First-principles data

Crystal, Symmetry, Theory, Result
tetragonal YCrO4, "I41/amd, tetragonal", "r2SCAN+U fit to orders, mean field", mean-field Curie temperature from energy mapping 60 K
orthorhombic Lu2NpSc2Pt5, "Cmcm, orthorhombic", r2SCAN, E_form -1.3 eV/atom